{"formula": "MgNb2O6", "sg": "P-42_1m, No. 113", "xc": "MACE-MPA-0 (machine-learned potential)", "E − E(P42/mnm ordering) [meV per atom]": -1.479}